Calculated properties

[AMSET without the carriers' screening of phonons (r2SCAN's bands fitted to HSE06's, with spin-orbit coupling)] TiGe2O6 (P42/mnm, No. 136), temperature: 900, bands: hse06, carriers: holes, doping: 19: S (AMSET, p = 10¹⁹ cm⁻³, T = 900 K) = 453 μV K⁻¹, AMSET power factor S²σ at optimal hole doping at 900 K = 2.5 μW/(cm K²), AMSET best-axis power factor S²σ at optimal hole doping at 900 K = 2.7 μW/(cm K²), ratio of the maximum p-type power factor along the best axis to the worst-axis power factor at the same carrier concentration (AMSET, 900 K) = 1.5, figure of merit zT at 900 K and optimal hole doping, using an assumed value of κl = 0.19
[AMSET without the carriers' screening of phonons (r2SCAN's bands fitted to HSE06's, without spin-orbit coupling)] Ca2AsBr (R-3m, No. 166), temperature: 900, bands: hse06, carriers: holes, doping: 19: S (AMSET, p = 10¹⁹ cm⁻³, T = 900 K) = 592 μV K⁻¹, AMSET power factor S²σ at optimal hole doping at 900 K = 6.3 μW/(cm K²), AMSET best-axis power factor S²σ at optimal hole doping at 900 K = 9.6 μW/(cm K²), ratio of the maximum p-type power factor along the best axis to the worst-axis power factor at the same carrier concentration (AMSET, 900 K) = 71.4, figure of merit zT at 900 K and optimal hole doping, using an assumed value of κl = 0.45
[AMSET without the carriers' screening of phonons (r2SCAN's bands fitted to HSE06's, without spin-orbit coupling)] Na3TeF (Pm-3m, No. 221), temperature: 900, bands: hse06, carriers: holes, doping: 19: S (AMSET, p = 10¹⁹ cm⁻³, T = 900 K) = 625 μV K⁻¹, AMSET power factor S²σ at optimal hole doping at 900 K = 14.5 μW/(cm K²), AMSET best-axis power factor S²σ at optimal hole doping at 900 K = 14.5 μW/(cm K²), ratio of the maximum p-type power factor along the best axis to the worst-axis power factor at the same carrier concentration (AMSET, 900 K) = 1.0, figure of merit zT at 900 K and optimal hole doping, using an assumed value of κl = 0.91
[AMSET without the carriers' screening of phonons (r2SCAN's bands fitted to HSE06's, with spin-orbit coupling)] Ga2SbSe4 (P4/nnc, No. 126), temperature: 900, bands: hse06, carriers: holes, doping: 19: S (AMSET, p = 10¹⁹ cm⁻³, T = 900 K) = 539 μV K⁻¹, AMSET power factor S²σ at optimal hole doping at 900 K = 2.9 μW/(cm K²), AMSET best-axis power factor S²σ at optimal hole doping at 900 K = 3.5 μW/(cm K²), ratio of the maximum p-type power factor along the best axis to the worst-axis power factor at the same carrier concentration (AMSET, 900 K) = 1.9, figure of merit zT at 900 K and optimal hole doping, using an assumed value of κl = 0.23
[AMSET without the carriers' screening of phonons (r2SCAN's bands fitted to HSE06's, with spin-orbit coupling)] TlIn5S7 (P21/m), temperature: 900, bands: hse06, carriers: holes, doping: 19: S (AMSET, p = 10¹⁹ cm⁻³, T = 900 K) = 344 μV K⁻¹, AMSET power factor S²σ at optimal hole doping at 900 K = 1.8 μW/(cm K²), AMSET best-axis power factor S²σ at optimal hole doping at 900 K = 3.5 μW/(cm K²), ratio of the maximum p-type power factor along the best axis to the worst-axis power factor at the same carrier concentration (AMSET, 900 K) = 5.8, figure of merit zT at 900 K and optimal hole doping, using an assumed value of κl = 0.15
[AMSET without the carriers' screening of phonons (r2SCAN's bands fitted to HSE06's, with spin-orbit coupling)] Al4SiC4 (Pnma, No. 62), temperature: 900, bands: hse06, carriers: holes, doping: 19: S (AMSET, p = 10¹⁹ cm⁻³, T = 900 K) = 522 μV K⁻¹, AMSET power factor S²σ at optimal hole doping at 900 K = 11.1 μW/(cm K²), AMSET best-axis power factor S²σ at optimal hole doping at 900 K = 17.9 μW/(cm K²), ratio of the maximum p-type power factor along the best axis to the worst-axis power factor at the same carrier concentration (AMSET, 900 K) = 3.3, figure of merit zT at 900 K and optimal hole doping, using an assumed value of κl = 0.62
[AMSET without the carriers' screening of phonons (r2SCAN's bands fitted to HSE06's, with spin-orbit coupling)] Mg3HgTe4 (I-42m), temperature: 900, bands: hse06, carriers: holes, doping: 19: S (AMSET, p = 10¹⁹ cm⁻³, T = 900 K) = 475 μV K⁻¹, AMSET power factor S²σ at optimal hole doping at 900 K = 8.8 μW/(cm K²), AMSET best-axis power factor S²σ at optimal hole doping at 900 K = 9.0 μW/(cm K²), ratio of the maximum p-type power factor along the best axis to the worst-axis power factor at the same carrier concentration (AMSET, 900 K) = 1.1, figure of merit zT at 900 K and optimal hole doping, using an assumed value of κl = 0.58
[AMSET without the carriers' screening of phonons (r2SCAN's bands fitted to HSE06's, with spin-orbit coupling)] Ga2GeTe (I-42d): S (AMSET, p = 10¹⁹ cm⁻³, T = 900 K) = 402 μV K⁻¹, intrinsic hole–polar-phonon scattering rate at 900 K = 44.7 per ps, fraction of hole scattering due to polar phonons in the pure crystal at 900 K = 82 %
[AMSET without the carriers' screening of phonons (r2SCAN's bands fitted to HSE06's, with spin-orbit coupling)] Sn2Zn2Sb3P (C2, No. 5): S (AMSET, p = 10¹⁹ cm⁻³, T = 900 K) = 344 μV K⁻¹, intrinsic hole–polar-phonon scattering rate at 900 K = 23.7 per ps, fraction of hole scattering due to polar phonons in the pure crystal at 900 K = 75 %, AMSET-predicted p-type electrical conductivity at a carrier density of 10¹⁹ cm⁻³ and T = 900 K = 188 S/cm
[AMSET without the carriers' screening of phonons (r2SCAN's bands fitted to HSE06's, with spin-orbit coupling)] zinc beryllium telluride (Zn3BeTe4) (I-42m, No. 121), temperature: 900, bands: hse06, carriers: holes, doping: 19: S (AMSET, p = 10¹⁹ cm⁻³, T = 900 K) = 414 μV K⁻¹, AMSET power factor S²σ at optimal hole doping at 900 K = 19.7 μW/(cm K²), AMSET best-axis power factor S²σ at optimal hole doping at 900 K = 19.9 μW/(cm K²), ratio of the maximum p-type power factor along the best axis to the worst-axis power factor at the same carrier concentration (AMSET, 900 K) = 1.0, figure of merit zT at 900 K and optimal hole doping, using an assumed value of κl = 0.98
[AMSET without the carriers' screening of phonons (r2SCAN's bands fitted to HSE06's, with spin-orbit coupling)] ZrGe2O6 (P42/mnm, No. 136), temperature: 900, bands: hse06, carriers: holes, doping: 19: S (AMSET, p = 10¹⁹ cm⁻³, T = 900 K) = 483 μV K⁻¹, AMSET power factor S²σ at optimal hole doping at 900 K = 2.0 μW/(cm K²), AMSET best-axis power factor S²σ at optimal hole doping at 900 K = 2.0 μW/(cm K²), ratio of the maximum p-type power factor along the best axis to the worst-axis power factor at the same carrier concentration (AMSET, 900 K) = 1.1, figure of merit zT at 900 K and optimal hole doping, using an assumed value of κl = 0.16
[AMSET without the carriers' screening of phonons (r2SCAN's bands fitted to HSE06's, with spin-orbit coupling)] Ba2CN2F2 (Cmce, No. 64), temperature: 900, bands: hse06, carriers: holes, doping: 19: S (AMSET, p = 10¹⁹ cm⁻³, T = 900 K) = 560 μV K⁻¹, AMSET power factor S²σ at optimal hole doping at 900 K = 0.9 μW/(cm K²), AMSET best-axis power factor S²σ at optimal hole doping at 900 K = 1.3 μW/(cm K²), ratio of the maximum p-type power factor along the best axis to the worst-axis power factor at the same carrier concentration (AMSET, 900 K) = 59.6, figure of merit zT at 900 K and optimal hole doping, using an assumed value of κl = 0.08
[AMSET without the carriers' screening of phonons (r2SCAN's bands fitted to HSE06's, with spin-orbit coupling)] GeTe (germanium telluride) (Pnma, No. 62): S (AMSET, p = 10¹⁹ cm⁻³, T = 900 K) = 333 μV K⁻¹, intrinsic hole–polar-phonon scattering rate at 900 K = 65.2 per ps, fraction of hole scattering due to polar phonons in the pure crystal at 900 K = 73 %, AMSET-predicted p-type electrical conductivity at a carrier density of 10¹⁹ cm⁻³ and T = 900 K = 73 S/cm
[AMSET without the carriers' screening of phonons (r2SCAN's bands fitted to HSE06's, with spin-orbit coupling)] CaGeSe2 (R-3m, No. 166), temperature: 900, bands: hse06, carriers: holes, doping: 19: S (AMSET, p = 10¹⁹ cm⁻³, T = 900 K) = 434 μV K⁻¹, AMSET power factor S²σ at optimal hole doping at 900 K = 6.8 μW/(cm K²), AMSET best-axis power factor S²σ at optimal hole doping at 900 K = 8.3 μW/(cm K²), ratio of the maximum p-type power factor along the best axis to the worst-axis power factor at the same carrier concentration (AMSET, 900 K) = 2.2, figure of merit zT at 900 K and optimal hole doping, using an assumed value of κl = 0.38
[AMSET without the carriers' screening of phonons (r2SCAN's bands fitted to HSE06's, with spin-orbit coupling)] kesterite SnZnAg2Te4: S (AMSET, p = 10¹⁹ cm⁻³, T = 900 K) = 402 μV K⁻¹, intrinsic hole–polar-phonon scattering rate at 900 K = 62.5 per ps
[AMSET without the carriers' screening of phonons (r2SCAN's bands fitted to HSE06's, with spin-orbit coupling)] magnesium zinc arsenide (Mg2ZnAs2) (P3m1, No. 156), temperature: 900, bands: hse06, carriers: holes, doping: 19: S (AMSET, p = 10¹⁹ cm⁻³, T = 900 K) = 422 μV K⁻¹, AMSET power factor S²σ at optimal hole doping at 900 K = 15.9 μW/(cm K²), AMSET best-axis power factor S²σ at optimal hole doping at 900 K = 17.4 μW/(cm K²), ratio of the maximum p-type power factor along the best axis to the worst-axis power factor at the same carrier concentration (AMSET, 900 K) = 1.3, figure of merit zT at 900 K and optimal hole doping, using an assumed value of κl = 0.60
[AMSET without the carriers' screening of phonons (r2SCAN's bands fitted to HSE06's, with spin-orbit coupling)] gallium molybdenum oxide (Ga2MoO6) (P42/mnm, No. 136), temperature: 900, bands: hse06, carriers: holes, doping: 19: S (AMSET, p = 10¹⁹ cm⁻³, T = 900 K) = 489 μV K⁻¹, AMSET power factor S²σ at optimal hole doping at 900 K = 2.5 μW/(cm K²), AMSET best-axis power factor S²σ at optimal hole doping at 900 K = 2.9 μW/(cm K²), ratio of the maximum p-type power factor along the best axis to the worst-axis power factor at the same carrier concentration (AMSET, 900 K) = 1.8, figure of merit zT at 900 K and optimal hole doping, using an assumed value of κl = 0.19
[AMSET without the carriers' screening of phonons (r2SCAN's bands fitted to HSE06's, with spin-orbit coupling)] titanium tin oxide (TiSn9O20) (C2/m, No. 12): S (AMSET, p = 10¹⁹ cm⁻³, T = 900 K) = 458 μV K⁻¹, intrinsic hole–polar-phonon scattering rate at 900 K = 810.8 per ps, fraction of hole scattering due to polar phonons in the pure crystal at 900 K = 99 %
[AMSET without the carriers' screening of phonons (r2SCAN's bands fitted to HSE06's, with spin-orbit coupling)] Mg3ZnTe4 (I-42m), temperature: 900, bands: hse06, carriers: holes, doping: 19: S (AMSET, p = 10¹⁹ cm⁻³, T = 900 K) = 481 μV K⁻¹, AMSET power factor S²σ at optimal hole doping at 900 K = 10.7 μW/(cm K²), AMSET best-axis power factor S²σ at optimal hole doping at 900 K = 10.8 μW/(cm K²), ratio of the maximum p-type power factor along the best axis to the worst-axis power factor at the same carrier concentration (AMSET, 900 K) = 1.0, figure of merit zT at 900 K and optimal hole doping, using an assumed value of κl = 0.66